DFT results

With PBE0-D3(BJ)/SMD//B3LYP-D4 with 12 explicit outer waters, we obtain for the aqueous-phase conversion of [Ga(H$_2$O)$_6$]³⁺ to [Ga(C$_4$H$_4$O$_6$)(H$_2$O)$_4$]⁺ by uptake of C$_4$H$_4$O$_6$²⁻ and loss of 2 H$_2$O (ligand, in any protonation state: L-tartrate) (remark: the same calculation in ωB97M-V/SMD missed its lab check; the method's mean absolute error on like measurements is 2.2 log units) a base-10 logarithm of the binding constant K at 25 °C of 8.2. Calculations on an inhibitor layer of butanal (bound by butanal → C4H7O* + ½ H2) on bare molybdenum(110) (1.54 nm² cell) with r2SCAN+rVV10 (remark: this method missed its lab check on layers' densities and losses) yield a mean reaction energy of the molecules added between 4.6 and 5.2 per nm² of -1.01 eV, a mean reaction energy of the molecules added between 5.2 and 5.9 per nm² of -0.49 eV and a mean reaction energy of the molecules added between 5.9 and 6.5 per nm² of 0.23 eV. With LAK + Boltzmann transport, we obtain for hcp Ru(11-20) under a thin melt-quenched TaN layer (layer of 45 atoms per nm², mean of 2 samples, 80 Å² surface cell) (remark: the same calculation in r2SCAN missed its lab check; a learned potential made the layer) a non-specularity 1 − p of electron scattering (0 if specular) of 0.717, a direction-averaged (ρ − ρ$_{bulk}$)·d per surface of a thick film of 5.50 μΩ cm nm, a thickness-normalized surface resistivity contribution, Δρ·t per surface, thick film, [0001] current direction of 3.07 μΩ cm nm and a thickness-normalized surface resistivity contribution, Δρ·t per surface, thick film, [1-100] current direction of 7.94 μΩ cm nm. Calculations on wurtzite AlN with 6.25% Mg and 2.08% W on the cation sublattice (stress-free, one quasi-random Al44Mg3WN48 cell) with GGA-PBEsol (remark: the same calculation in r2SCAN+rVV10 missed its lab check) yield an electronic dielectric constant in the basal plane of 4.73 and an ion-clamped dielectric constant parallel to c of 5.06. Calculations on substitutional Ga at a top-layer Si site of the Si-terminated CoSi$_2$(111) surface with BEEF-vdW on rescaled rev-vdW-DF2 geometries (remark: the same calculation in rev-vdW-DF2 missed its lab check on pure metals; the thin clean slab is slightly more stable with its upper planes slid) yield a substitution energy E$_{sub}$ with GaH$_3$ gas minus 3/2 H$_2$ as the Ga reservoir and solid Si as the Si reservoir of -1.18 eV and a seg. energy (ref. like site at depth 6.1 Å, negative favors this site) of -0.50 eV. Calculations on a 6-atom Mo cluster on bare Ti-terminated TiN(111) (lowest form found, unreacted with the surface) with GGA-PBEsol (remark: the same calculation in r2SCAN+rVV10 missed its lab check; includes a change of the slab's own moment; a larger cell may hold a lower, longer shape; the program warned about an electronic state; the slab's magnetism may be an artefact) yield an average adatom–adatom binding energy per atom of the cluster, isolated-adatom reference (positive = attractive) of 1.09 eV and a reaction energy for cluster(N) → cluster(N−1) + isolated adatom, all adsorbed of 1.31 eV. Calculations on atomic H adsorbed on Ir(111) precovered with 7.8 NH per nm² (1.03 nm² cell) with rev-vdW-DF2 yield a shortest H–Ir bond length between adsorbate and surface of 1.61 Å. Calculations on the reaction O-H* + SiH3(NSi2H6) → O-SiH2(NSi2H6)* + H2 (first ligand exchange) on OH-terminated α-cristobalite SiO$_2$(101) with 4.9 OH nm⁻² as single silanols (1.63 nm² cell) with transition-state theory on HSE06-D3(BJ)//r2SCAN+rVV10 with a CCSD(T) cluster correction (remark: r2SCAN+rVV10 missed its lab check on barriers) yield a base-10 logarithm of the forward reaction rate (s⁻¹ per vacant site) for the gaseous reactant at 1 Torr and 100 °C of -13.5, a base-10 logarithm of the forward reaction rate (s⁻¹ per vacant site) for the gaseous reactant at 1 Torr and 200 °C of -10.7, a base-10 logarithm of the forward reaction rate (s⁻¹ per vacant site) for the gaseous reactant at 1 Torr and 300 °C of -8.9, a base-10 logarithm of the forward reaction rate (s⁻¹ per vacant site) for the gaseous reactant at 1 Torr and 400 °C of -7.6, a log_10 k(100 °C) for barrier crossing by the adsorbed reactant (k in s⁻¹) of -9.6 and a log_10 k(200 °C) for barrier crossing by the adsorbed reactant (k in s⁻¹) of -5.2.